Relaxed structures from a DFT study of a free-standing 1.86 nm diameter [100] nanowire of TaAs (I41md); 54 atoms per repeat

They can include metastable forms, forms that only their symmetry keeps from distorting, and reference structures, such as a clean host or a free molecule. Many lattices were held, and may come from another functional.

A wire (27 As and 27 Ta atoms), relaxed in PBEsol:
54
Lattice="3.4446 0 0 0 28.7 0 0 -14.35 24.8549" pbc="T F F"
Ta 1.722 7.175 4.769
Ta 1.722 3.731 5.135
Ta 1.722 10.619 5.135
As 0 1.86 5.334
As 0 12.49 5.334
As 0 5.547 5.607
As 0 8.803 5.607
Ta 1.722 2.173 7.405
Ta 1.722 12.177 7.405
Ta 1.722 5.461 7.606
Ta 1.722 8.889 7.606
As 0 0.295 8.111
As 0 14.055 8.111
As 0 3.742 8.575
As 0 7.175 8.556
As 0 10.608 8.575
Ta 0 -0.871 10.254
Ta 0 15.221 10.254
Ta 0 1.861 10.431
Ta 0 12.489 10.431
Ta 0 5.463 10.502
Ta 0 8.887 10.502
As 1.722 3.668 11.36
As 1.722 10.682 11.36
As 1.722 7.175 11.453
As 1.722 0.164 11.688
As 1.722 14.186 11.688
Ta 0 3.775 13.31
Ta 0 10.575 13.31
Ta 0 7.175 13.39
Ta 0 0.382 13.581
Ta 0 13.968 13.581
As 1.722 5.447 14.326
As 1.722 8.903 14.326
As 1.722 2.156 14.352
As 1.722 12.194 14.352
As 1.722 -1.489 14.533
As 1.722 15.839 14.533
Ta 1.722 0.399 16.098
Ta 1.722 13.951 16.098
Ta 1.722 7.175 16.256
Ta 1.722 3.763 16.371
Ta 1.722 10.587 16.371
As 0 5.516 17.252
As 0 8.834 17.252
As 0 1.921 17.37
As 0 12.429 17.37
Ta 1.722 2.88 19.072
Ta 1.722 11.47 19.072
Ta 1.722 5.603 19.207
Ta 1.722 8.747 19.207
As 0 7.175 20.448
As 0 3.99 20.627
As 0 10.36 20.627

A wire (27 As and 27 Ta atoms), relaxed in r2SCAN:
54
Lattice="3.4446 0 0 0 28.7 0 0 -14.35 24.8549" pbc="T F F"
Ta 1.722 7.175 4.684
Ta 1.722 3.69 5.099
Ta 1.722 10.66 5.099
As 0 1.817 5.247
As 0 12.533 5.247
As 0 5.536 5.52
As 0 8.815 5.52
Ta 1.722 2.122 7.367
Ta 1.722 12.228 7.367
Ta 1.722 5.448 7.554
Ta 1.722 8.902 7.554
As 0 0.246 8.082
As 0 14.104 8.082
As 0 3.713 8.541
As 0 7.175 8.514
As 0 10.637 8.541
Ta 0 -0.915 10.232
Ta 0 15.265 10.232
Ta 0 1.825 10.415
Ta 0 12.525 10.415
Ta 0 5.452 10.473
Ta 0 8.898 10.473
As 1.722 3.649 11.357
As 1.722 7.175 11.443
As 1.722 10.701 11.357
As 1.722 0.107 11.684
As 1.722 14.243 11.684
Ta 0 3.754 13.319
Ta 0 10.596 13.319
Ta 0 7.175 13.4
Ta 0 0.326 13.599
Ta 0 14.024 13.599
As 1.722 2.122 14.367
As 1.722 5.436 14.352
As 1.722 8.914 14.352
As 1.722 12.228 14.367
As 1.722 -1.554 14.568
As 1.722 15.904 14.568
Ta 1.722 0.354 16.105
Ta 1.722 13.996 16.105
Ta 1.722 7.175 16.299
Ta 1.722 3.727 16.405
Ta 1.722 10.623 16.405
As 0 5.496 17.305
As 0 8.854 17.305
As 0 1.862 17.423
As 0 12.488 17.423
Ta 1.722 2.837 19.133
Ta 1.722 11.513 19.133
Ta 1.722 5.575 19.279
Ta 1.722 8.775 19.279
As 0 7.175 20.492
As 0 3.917 20.698
As 0 10.433 20.698

A wire (27 As and 27 Ta atoms, net moment 2.1 μB), relaxed in r2SCAN:
54
Lattice="3.4446 0 0 0 28.7 0 0 -14.35 24.8549" pbc="T F F"
Ta 1.722 7.175 4.679
Ta 1.722 3.648 5.095
Ta 1.722 10.703 5.097
As 0 1.787 5.258
As 0 12.564 5.26
As 0 5.503 5.505
As 0 8.847 5.505
Ta 1.722 2.118 7.388
Ta 1.722 12.233 7.389
Ta 1.722 5.446 7.532
Ta 1.722 8.903 7.532
As 0 0.243 8.069
As 0 14.108 8.07
As 0 3.728 8.535
As 0 7.174 8.506
As 0 10.621 8.537
Ta 0 -0.915 10.233
Ta 0 15.266 10.234
Ta 0 1.849 10.403
Ta 0 12.502 10.403
Ta 0 5.456 10.474
Ta 0 8.892 10.474
As 1.722 3.656 11.366
As 1.722 7.174 11.445
As 1.722 10.692 11.366
As 1.722 0.15 11.663
As 1.722 14.199 11.662
Ta 0 3.75 13.329
Ta 0 10.6 13.329
Ta 0 7.175 13.401
Ta 0 0.318 13.589
Ta 0 14.034 13.59
As 1.722 2.111 14.379
As 1.722 5.437 14.355
As 1.722 8.913 14.355
As 1.722 12.24 14.378
As 1.722 -1.541 14.556
As 1.722 15.891 14.557
Ta 1.722 0.343 16.127
Ta 1.722 14.006 16.129
Ta 1.722 7.174 16.304
Ta 1.722 3.733 16.408
Ta 1.722 10.617 16.408
As 0 5.499 17.311
As 0 8.85 17.31
As 0 1.875 17.42
As 0 12.476 17.421
Ta 1.722 2.843 19.136
Ta 1.722 11.508 19.135
Ta 1.722 5.579 19.285
Ta 1.722 8.772 19.284
As 0 7.176 20.503
As 0 3.915 20.702
As 0 10.435 20.7
